At the r2SCAN level, a (101)-oriented surface of silver niobium oxide (AgNbO3) (No. 12) shows a surface energy of 0.6 J/m².
At the Boltzmann equation in r2SCAN level, ZnGeTeO6 (P312) shows a share of the lattice thermal conductivity that is tunnelling between modes at 300 K by the Boltzmann equation in r2SCAN of 3.23 %, a ratio of the best direction's lattice thermal conductivity to the worst's at 300 K by the Boltzmann equation in r2SCAN of 1.64, a lattice thermal conductivity in r2SCAN at 300 K in the worst direction of 5.40 W/(m K), a mean width of the phonons, as a share of their frequency, at 300 K by the Boltzmann equation in r2SCAN of 1.55 % and a mean lattice thermal conductivity at 300 K by the Boltzmann equation in r2SCAN of 7.67 W/(m K).
At the HSE06 level, orthorhombic bismuth metasilicate (No. 36) shows a calculated least direct gap of 4.06 eV, a density of 7.74 g/cm³ and an energy above competing phases of 22 meV/atom.
At the rev-vdW-DF2 level, BaZnSi (barium zinc silicide) (No. 129) shows a density of 5.08 g/cm³, an energy above competing phases of 37 meV/atom and a states at Fermi level of 0.13 per eV per atom.
According to r2SCAN, CaO2 (Immm) has a net magnetic moment of 0.0 μB per atom.
According to r2SCAN+rVV10, a (10-10)-oriented surface of hydroxymagnesium bromide (Mg(OH)Br) (No. 186) (alternative slab cut) has a surface energy of 0.7 J/m².
At the HSE06 level, Na3CuH4 (I-42m) shows a formation energy of -0.1 eV per atom.
At the r2SCAN+rVV10 level, a (001)-oriented surface of Y2Mg2Ru intermetallic (No. 139) shows a surface energy of 0.9 J/m².
According to r2SCAN, Sc3Hf3Os4Ir2 intermetallic (No. 25) has a resistivity at 300 K of 3 μΩ cm.
At the r2SCAN level, Lu2CrO6 (lutetium chromium oxide) (No. 134) (temperature: 300) shows a lattice thermal conductivity in its best direction at 300 K by the Boltzmann equation in r2SCAN of 5.13 W/(m K), a mean lattice thermal conductivity with one isotope of each element at 300 K by the Boltzmann equation in r2SCAN of 4.17 W/(m K), a share of the heat-carrying phonons' scattering that is by four-phonon collisions at 300 K by the Boltzmann equation in r2SCAN of 13.0 %, a free path beyond which half of the heat is carried at 300 K by the Boltzmann equation in r2SCAN of 13.4 nm, a lattice thermal conductivity along a at 300 K by the Boltzmann equation in r2SCAN of 5.13 W/(m K) and a lattice thermal conductivity along b at 300 K by the Boltzmann equation in r2SCAN of 5.13 W/(m K).
According to r2SCAN, K3SrSi8 (potassium strontium silicide) (No. 164) has a volume of 25 Å³ per atom.
According to PBEsol, VReOs6 intermetallic (No. 187) has a bulk modulus of 399 GPa.
At the r2SCAN+U level, Cr3TiO6 (P1) shows a largest atomic moment of 2.41 μB, a magnetisation of 0.23 T and a lead of parallel spins over the best other order of -33 meV per magnetic atom.
At the r2SCAN level, Mg2CdGa intermetallic (No. 140) shows a density of 4.67 g/cm³, a cohesive energy of 1.89 eV/atom and a states at Fermi level of 0.339 per eV per atom.
According to MPB, on r2SCAN with the gap of HSE06, aluminium tantalate (AlTaO4) (No. 13) has a shortest wavelength at which a waveguide's dispersion is anomalous of 559 nm.
At the r2SCAN level, Sc2FeCu intermetallic (No. 225) shows a density of 5.29 g/cm³, an energy above competing phases of 153 meV/atom, a cohesive energy of 4.21 eV/atom and a states at Fermi level of 0.93 per eV per atom.
According to r2SCAN, a (-212)-oriented surface of Sr2Br3F13 (No. 2) has a surface energy of 0.1 J/m².
At the r2SCAN+rVV10 level, MgBeF4 (magnesium beryllium fluoride) (No. 63) shows a net magnetic moment of 0.0 μB per atom.
According to r2SCAN, a (001)-oriented surface of RuBe3 intermetallic (No. 51) (remark: may be polar) has a surface energy of 2.7 J/m².
According to r2SCAN+rVV10, ZnIr2Te4 (zinc iridium telluride) (No. 227) has a shear modulus of 40 GPa and a Young's modulus of 103 GPa.
According to PBEsol, Ni8LaSr2CsP8 (No. 129) has a net magnetic moment of 0.0 μB per atom.
According to r2SCAN, Rh2MnPb intermetallic (No. 225) has a density of 12.10 g/cm³, an energy above competing phases of 4 meV/atom, a cohesive energy of 4.52 eV/atom and a states at Fermi level of 0.32 per eV per atom.
At the r2SCAN level, Cu4Si (copper silicide) (No. 198) shows a ratio of the second-greatest to the greatest of the three principal plasma energies of 1, a share of sunlight that a flat surface absorbs of 35 %, a transmittance of daylight through a film 10 nm thick of 17 %, a plasmonic quality −ε1/ε2 at 633 nm of 0.23, a reflectance at 633 nm of 63 % and a contrast of the reflectance between polarisations at 633 nm of 0 points.
At the r2SCAN level, scandium monobismuthide (ScBi) (No. 194) shows a bulk modulus of 63 GPa.
According to r2SCAN, from the optical spectrum, Li5Ti8O16 (lithium titanium oxide) (No. 111) (wavelength: 555, thickness: 200) has a plasma energy of the free electrons of 2.90 eV.
According to r2SCAN, Y3O4Br (No. 63) has a density of 5.39 g/cm³, an energy above competing phases of 47 meV/atom and a cohesive energy of 6.72 eV/atom.
According to r2SCAN+U, nickel(II) dichromate (NiCr2O7) (No. 14) has a shear modulus of 17 GPa and a Young's modulus of 41 GPa.
At the r2SCAN+rVV10 level, InGa3Se4 (P3m1) shows a net magnetic moment of 0.0 μB per atom.
At the r2SCAN level, ScIrTe3 (scandium iridium telluride) (No. 29) shows a density of 7.99 g/cm³, an energy above competing phases of 224 meV/atom, a cohesive energy of 4.25 eV/atom and a states at Fermi level of 0.04 per eV per atom.
At the AMSET without the carriers' screening of phonons (r2SCAN's bands fitted to HSE06's, with spin-orbit coupling) level, Li5BaYCdBi2Sb2 (P3m1) (temperature: 600, bands: hse06, carriers: electrons, doping: 19) shows a Seebeck coefficient with 10¹⁹ electrons per cm³ at 600 K by AMSET of -77 μV/K, a peak power factor with electrons at 600 K by AMSET of 23.0 μW/(cm K²), a peak power factor with electrons at 600 K by AMSET along the best axis of 34.6 μW/(cm K²), a ratio of the best axis's peak power factor with electrons at 600 K by AMSET to the worst axis's at that doping of 28.1 and a peak figure of merit with electrons at 600 K for an assumed lattice of 0.79.
At the r2SCAN level, LaO2 (I4/mmm) shows a volume of 16 Å³ per atom.
According to r2SCAN, Gd3PtP3 (gadolinium platinum phosphide) (No. 194) has a density of 8.22 g/cm³, an energy above competing phases of 11 meV/atom, a cohesive energy of 5.63 eV/atom and a states at Fermi level of 0.18 per eV per atom.